Simulation summary

PBEsol predicts that a neutral O-site vacancy (v_O) (site 2 of 5) in TaVO₅ in Pmc2₁ (28-atom cell) (remark: doubtful: it relaxed to a cell whose proportions differ from the given one's by over 8%) has a total spin magnetic moment of the cell of 1.5 μ_B and a max. atomic spin moment ms of 0.190 μ_B.
PBEsol gives substitutional Cd on the Cu site (Cd_Cu) in Ba₂CuBiO₆ in I4/mmm (1 in 4) (remark: doubtful: the moment doesn't fit the electron count, so bands are partly filled on this k-mesh) a total spin magnetic moment of the cell of 0.706 μ_B and a max. atomic spin moment ms of 0.239 μ_B.
r2SCAN predicts that Hf substituting for Ti in TiVMo2O6 in R3 (1 in 4) (remark: doubtful) has a total spin magnetic moment of the cell of 6 μ_B and a max. atomic spin moment ms of 1.918 μ_B.
LDA gives substitutional Br on the S site (Br_S) in chalcopyrite CuBS₂ (1 in 16) (remark: doubtful) a total spin magnetic moment of the cell of 0.000 μ_B and a max. atomic spin moment ms of 0.000 μ_B.
r2SCAN predicts that substitutional Mn on the Ir site (Mn_Ir) in IrCoPt in I4mm (1 in 18) (remark: doubtful) has a total spin magnetic moment of the cell of 2.835 μ_B.
PBEsol gives Re substituting for Ca in titanite-type CaGe2O5 in C2/c (25% Re) (remark: doubtful: the moment doesn't fit the electron count, so bands are partly filled on this k-mesh) a total spin magnetic moment of the cell of 3.37 μ_B and a max. atomic spin moment ms of 1.856 μ_B.
r²SCAN+D3(BJ) predicts that substitutional Te on the I site (Te_I) in LaFBrI in R3m (1 in 7) has a total spin magnetic moment of the cell of 1 μ_B.
optB88-vdW gives neutral H in an interstitial position (Hᵢ) in TlMnSbI₆ in P312 (27-atom cell) a total spin magnetic moment of the cell of 14 μ_B and a max. atomic spin moment ms of 4.552 μ_B.
vdW-DF-C09 predicts that a neutral Sr-site vacancy (V_Sr) in Sr₂ScNbO₆ in C2/m (30-atom cell) (remark: doubtful: the moment doesn't fit the electron count, so bands are partly filled on this k-mesh) has a total spin magnetic moment of the cell of 1.797 μ_B and a max. atomic spin moment ms of 0.287 μ_B.
PBEsol gives a neutral O-site vacancy (v_O) (site 4 of 4) in Cs₂V₅O₁₃ in I4mm (40-atom cell) (remark: doubtful: the moment doesn't fit the electron count, so bands are partly filled on this k-mesh) a total spin magnetic moment of the cell of 1.778 μ_B and a max. atomic spin moment ms of 0.472 μ_B.
r2SCAN gives substitutional Bi on the Si site (Bi_Si) in CaHfSiO₅ in C2/c (1 in 4) a total spin magnetic moment of the cell of 1 μ_B and a max. atomic spin moment ms of 0.264 μ_B.
v2-sregTM predicts that Eu substituting for La in rhombohedral LaGaO3 in R-3c (25% Eu) has a total spin magnetic moment of the cell of 6 μ_B and a max. atomic spin moment ms of 5.981 μ_B.